Calculated properties

Crystal; Space group; Theory; Bare plasma frequency ω_pl [eV]; RMS Fermi velocity [×10⁵ m/s]; Figure of merit ρ_0λ [×10⁻¹⁶ Ω m²]; Plasma frequency along the direction where it is lowest [eV]; Maximum plasma frequency [eV]; ρλ product along the best axis [×10⁻¹⁶ Ω m²]
Ta2Ni9Ag; P4/mmm; r2SCAN meta-GGA; 2.64; 3.63; 27.5; 1.90; 2.94; 21.7
Ba3Mg2In9; Immm; r2SCAN meta-GGA; 3.36; 5.63; 26.9; 2.81; 4.02; 21.0
YCuIn; P-62m; r2SCAN meta-GGA; 3.64; 5.31; 20.3; 2.41; 5.31; 10.1
SrYCuSi3; Fmmm; r2SCAN meta-GGA; 3.25; 4.57; 22.7; 2.42; 3.90; 15.5
CsKReS4; P21/m; r²SCAN+rVV10; 0.69; 1.19; 134; 0.50; 0.89; 86.1
MgTi2Pd3; P4/mmm; r2SCAN meta-GGA; 3.95; 3.61; 12.4; 3.92; 4.01; 11.9
Sr3Ge5; P-62m; r2SCAN meta-GGA; 2.69; 4.62; 33.7; 2.52; 3.00; 26.1
Co6InAs4; P-6m2; r2SCAN meta-GGA; 1.56; 1.49; 33.0; 1.44; 1.62; 30.9
MgMnSbO6; P-31c; r²SCAN+U; 1.30; 1.15; 37.1; 1.01; 1.74; 21.3
Tl3RhO6; R-3; r2SCAN meta-GGA; 0.58; 1.52; 280; 0.55; 0.60; 254
YAu8Ga2; C2/m; r2SCAN meta-GGA; 4.83; 7.73; 17.6; 3.61; 6.22; 11.4
V4Mo2Al3; C2/m; r2SCAN meta-GGA; 2.24; 1.84; 20.4; 1.84; 2.44; 18.3
SrIn2Ga2; I4/mmm; r2SCAN meta-GGA; 4.99; 9.16; 19.5; 3.51; 5.58; 16.0
Y3Pd5; Cmcm; r2SCAN meta-GGA; 3.40; 5.09; 22.9; 3.00; 3.80; 18.9
ErCdGa; P-62m; r2SCAN meta-GGA; 1.83; 4.85; 75.5; 1.31; 2.56; 39.7
Sc2Mg3Ga3; Pm; r2SCAN meta-GGA; 3.96; 5.24; 18.0; 3.29; 4.43; 15.7
TaNbRhPt; Pmmm; r2SCAN meta-GGA; 6.87; 6.62; 7.32; 6.68; 7.10; 7.13
Sr3Pd2Ge3; Cmcm; r2SCAN meta-GGA; 3.31; 3.82; 19.0; 2.33; 4.32; 11.7
Ti2TaNb; Cmcm; r2SCAN meta-GGA; 5.73; 4.25; 6.77; 5.28; 5.97; 6.22
Sr3Ir2Ga4; C2/m; r2SCAN meta-GGA; 2.71; 3.51; 25.6; 1.68; 3.11; 19.3
Zr4InGa; P4/mcc; r2SCAN meta-GGA; 3.51; 3.45; 14.8; 3.03; 4.32; 10.8
SrMn3Ge2; P63/mmc; r2SCAN meta-GGA; 3.05; 4.83; 28.1; 3.03; 3.11; 27.1
ZnGa4; Fmmm; r2SCAN meta-GGA; 11.63; 15.7; 5.98; 11.02; 12.57; 5.10
Pt15Zn4Sb; P4/mmm; r2SCAN meta-GGA; 3.84; 3.31; 12.3; 2.55; 4.35; 9.80
Ca2PtIn; Amm2; r2SCAN meta-GGA; 4.22; 5.97; 17.4; 3.01; 5.22; 12.0
AcNiGa2; Cmmm; r2SCAN meta-GGA; 3.60; 3.83; 15.8; 1.95; 4.19; 11.9
MgTiNb; P4/nmm; r2SCAN meta-GGA; 3.74; 3.52; 12.9; 3.39; 3.90; 11.9
ReN2; P21/c; r2SCAN meta-GGA; 0.62; 1.99; 263; 0.56; 0.67; 236
ScPdSn; P-62c; r2SCAN meta-GGA; 1.95; 3.02; 41.9; 1.25; 2.88; 22.0
PdCu2Au; P4/mmm; r2SCAN meta-GGA; 6.67; 9.42; 10.9; 6.37; 7.23; 9.33
ZrPd8; I4/mmm; r2SCAN meta-GGA; 4.87; 4.18; 10.7; 4.66; 4.97; 10.4
Hf4CoAuP2; Pm; r2SCAN meta-GGA; 2.13; 2.76; 32.9; 1.26; 3.07; 17.0